First-principles data

DFT-r2SCAN predicts that an ordered alloy with Y substituting for 1 of 16 Cu atoms in Cu (Fm-3m) (neutral Cu15Y cell of symmetry Im-3m, in tension along [110], other stresses relaxed) has a distance between the Cu-Cu neighbours that the load stretches most (at 0% tensile strain) of 2.492 Å, a distance between the Cu-Cu neighbours that the load stretches most (at 1% tensile strain) of 2.525 Å, a distance between the Cu-Cu neighbours that the load stretches most (at 2.5% tensile strain) of 2.575 Å, a distance between the Cu-Cu neighbours that the load stretches most (at 3.8% tensile strain) of 2.619 Å, a distance between the Cu-Cu neighbours that the load stretches most (at 4.4% tensile strain) of 2.642 Å and a distance between the Cu-Cu neighbours that the load stretches most (at 5% tensile strain) of 2.665 Å.